LAK on r²SCAN geometries predicts that an O atom (neighbours Ga at 1.77 Å (which has 4 O), Zn at 1.96 Å (4 O), Zn at 1.97 Å (4 O); 2.96 Å from the defect) at an O vacancy holding one H (charge +1; as H on metal; the missing O was bonded to 2 Ga and 1 Zn; nearest metals Ga at 1.8 Å, Zn at 2.0 Å, Ga at 2.7 Å, Zn at 3.1 Å and Zn at 3.6 Å) in amorphous InGaZnO4 of low density (5.24 g/cm³) (remark: such values missed their lab check; a learned potential made the glass; the sign means little, as η is near 1) has a nuclear quadrupole coupling constant C_Q of ¹⁷O of -4.33 MHz and a quadrupole asymmetry parameter η of 0.97.